First-principles data

1. barium calcium oxide BaCa₂O₃ (Immm): r2SCAN calculated energy band gap 3.16 eV
2. cobalt lead germanide Co₂PbGe₂ (P3̄m1): HISS calculated energy band gap 0.00 eV
3. AuLiCu₂ intermetallic (P4/mmm): PBEsol lowest q = 0 optical phonon frequency ν_opt (minus sign if imaginary) 131.6 1/cm, 300 K lattice-scattering resistivity in the basal plane 4.087 μΩ cm, e-ph resistivity at room temperature (I ∥ c) 3.977 μΩ cm, electron-phonon mass enhancement parameter λ 0.176, electron mean free path λ (300 K) 25.91 nm
4. chromium indium gallium oxide Cr₂InGaO₆ (Pm), in the unit cell of Mo₂InGaO₆: PBEsol net magnetic moment μ 0.58 μB/atom
5. Cd2SeS (P3m1): SG4 average volume per atom 26.5 A^3/atom
6. lead aluminum niobium oxide Pb₂AlNbO₆ (I4/m): HSE06 K0 189 GPa
7. Ti2C (P-31m): LDA (VWN) calculated energy band gap 0.00 eV
8. InGaAl2Sb4 (Cm): WC electron band mass 0.04 m₀
9. Ag₂GaBSSe₃ (P1): r2SCAN cell length a 5.729 angstrom, lattice constant b 5.908 angstrom, c-axis lattice parameter 6.440 angstrom, calculated density 5.584 g cm⁻³, ⟨dNN⟩ 2.186 angstrom, minimum first-shell coordination distance d_min of Ag 2.484 angstrom
10. sodium calcium lanthanum bromide NaCaLaBr₆ (P3), (112̄0) plane strained biaxially by -1.5%: PET-OMat-S (machine-learned potential) total energy per atom referenced to zero strain 1.764 meV/atom, average in-plane normal stress (+ tensile, − compressive) -0.652 GPa
11. lithium magnesium cadmium nitride Li₂MgCdN₂ (R3m), in the unit cell of Li₂MgZnN₂: r2SCAN calculated energy band gap 1.44 eV
12. CuGaTeSe (Cc): LDA (remark: doubtful: the gap is so narrow that the bands may be inverted) mh* (harmonic average over directions) 0.095 m₀
13. sodium lithium tantalum oxide Na₂LiTaO₄ (Cm): r2SCAN average volume per atom 11.4 A^3/atom
14. CaAgCu intermetallic (P4/nmm), in the unit cell of CaMgCu: PBEsol ρ0 × λ (∥ c) 37.98 10⁻¹⁶ Ω m²
15. Zr3NbN4 (Pm-3m): vdW-DF-cx (remark: doubtful: it includes the strain energy of another functional's geometry) enthalpy of formation -1.99 eV/atom
16. Ag₂AsS₃ (Imm2), (100) plane strained biaxially by -3%: PBEsol (remark: without LO-TO splitting) ω_max(Γ) 376 1/cm
17. lutetium scandium boride Lu₃ScB₈ (P6/mmm), (112̄0) plane strained biaxially by +1%: HSE06 calculated energy band gap 0.00 eV
18. ordered CdCl₁.₅Br₀.₅ (Pmm2): rVV10 average volume per atom 26.9 A^3/atom
19. PbB₂SeS₃ (C2): PBEsol (remark: doubtful) electron band mass 0.71 m₀
20. beryllium zinc cadmium telluride BeZnCdTe₃ (Cc): PBEsol longitudinal acoustic velocity (polycrystalline average) 3.774 km/s, aggregate shear-wave velocity VS 2.042 km/s, Debye temperature ΘD from the average sound velocity 224.8 K
21. In₄BP₂Sb₃ (R3m): HSE06 enthalpy of formation -0.01 eV/atom
22. L1₁-ordered PtCu: PBEsol (remark: without LO-TO splitting) ω_max(Γ) 244 1/cm
23. titanium mononitride, applied [001]–[110] shear of +1.2%: LDA density of states N(E) averaged over approximately EF ± 0.2 eV 0.413 states/eV per atom, average band velocity magnitude at EF 7.113 10⁵ m/s
24. W₂V₃ intermetallic (Fmmm): MACE-MPA-0 (machine-learned potential) average volume per atom 14.7 A^3/atom
25. ordered Ba₀.₅Sr₀.₅Te (R3̄m), +3% uniaxial deformation along [112̄0]: MACE-MPA-0 (machine-learned potential) total energy per atom referenced to zero strain 4.659 meV/atom, uniaxial normal stress (compression negative) 1.219 GPa
26. LaAgAlIn intermetallic (F4̄3m): MACE-MPA-0 (machine-learned potential) K0 60 GPa
27. YCd₂SbO₆ (R3): AM05 (remark: doubtful: it includes the strain energy of another functional's geometry) enthalpy of formation -1.81 eV/atom
28. RaPbSe2 (R-3m): PET-MAD-S 1.6 (machine-learned potential) average volume per atom 34.8 A^3/atom
29. ilmenite-type calcium metaplumbate: MACE-MPA-0+D3(BJ) (machine-learned potential) C44 47.73 GPa, Poisson's ratio from the Hill-averaged bulk and shear moduli 0.322, longitudinal acoustic velocity (polycrystalline average) 5.090 km/s, aggregate shear-wave velocity VS 2.606 km/s, Debye temperature ΘD from the average sound velocity 356.4 K
30. SrSWO6 (P3): PBEsol Debye temperature ΘD from the average sound velocity 271.8 K
31. LaPdGaSn intermetallic (R3m): PBEsol average volume per atom 22.7 A^3/atom
32. tungsten aluminum germanide W₄AlGe (I422), in the unit cell of Ta₄AlGe: r2SCAN lowest q = 0 optical phonon frequency ν_opt (minus sign if imaginary) 72.78 1/cm